First-principles data

## (100) In2Ti surface (Cmmm), 8.5 Å film
MACE-MPA-0 (machine-learned potential) results
γ_surf: 0.83 J/m^2

## Ra2SrPtO6 (Fm-3m), (110) surface, 6.1 Å film
r2SCAN results
γ_surf: 0.97 J/m^2

## (010) YbNi surface (Pnma), 9.7 Å film
LDA results
remark: doubtful: it includes the strain energy of another functional's geometry
γ_surf: 1.37 J/m^2

## (010) Sn3Au3Sr surface (Pmmn), 11.2 Å film
PBEsol results
γ_surf: 0.81 J/m^2

## (100) AlTiZrSc surface (P4/nmm), 6.2 Å film
MACE-MPA-0 (machine-learned potential) results
γ_surf: 1.49 J/m^2

## Bi2O2S (Pnnm), (001) surface, 7.6 Å film
HSE06 results
γ_surf: 0.44 J/m^2

## (11-20) ordered PbSe0.5Te0.5 surface (R3m), 4.3 Å film
PET-OMAD-S (machine-learned potential) results
γ_surf: 0.28 J/m^2

## (100) SnInAu2 surface (Pmmn), 4.2 Å film
r2SCAN+SOC results
remark: doubtful: it includes the strain energy of another functional's geometry
γ_surf: 0.66 J/m^2

## (0001) Bi6AuPd3Sb2 surface (R-3), 11.9 Å film
HSE06 results
remark: doubtful: it includes the strain energy of another functional's geometry
γ_surf: 0.73 J/m^2

## (100) InPt8 surface (I4/mmm), 12.6 Å film
MACE-MPA-0 (machine-learned potential) results
γ_surf: 1.93 J/m^2

## (11-20) AuAgBa2As2 surface (P-6m2), 6.8 Å film
r2SCAN+SOC results
remark: doubtful: it includes the strain energy of another functional's geometry
γ_surf: 0.78 J/m^2

## (001) ZrRb2Cl2I4 surface (C2/m), 6.4 Å film
r2SCAN+rVV10 results
γ_surf: 0.11 J/m^2